{"formula": "intermetallic VFe2Al", "sg": "P4/mmm, #123", "xc": "r²SCAN", "cell volume per atom [A^3/atom]": 11.4}